When InBa<sub>2</sub>O<sub>3</sub>F (P4/nmm) is calculated with AM05, the calculated smallest direct gap is 2.866 eV.
When Ga<sub>5</sub>InTe<sub>3</sub>Se<sub>3</sub> (Cm) (pressure: 1.5 GPa) is calculated with r²SCAN+D3(BJ), the calculated smallest direct gap is 1.224 eV.